DFT results

When the N_Ge defect in Ge (charge state -1) is calculated with DFT-PBEsol (remark: from a small supercell, whose images affect the defect strongly; the host's gap nearly or wholly closes in this functional; the force constants are rough), the isotropic on-site force constant of N is 6.5 eV/Å².
When N on O's site in wurtzite BeO (P63mc) (charge -1) is calculated with DFT-HSE06, the smallest eigenvalue of the on-site force-constant matrix of N is 29.9 eV/Å², the on-site force constant of N along the intermediate principal axis is 31.1 eV/Å² and the on-site force constant of N along the stiffest direction is 31.1 eV/Å².
When beta-Si3N4 (P63/m) (2c (on the threefold axis) N site) is calculated with DFT-HSE06, the smallest eigenvalue of the on-site force-constant matrix of N is 10.7 eV/Å², the on-site force constant of N along the intermediate principal axis is 40.0 eV/Å² and the on-site force constant of N along the stiffest direction is 40.0 eV/Å².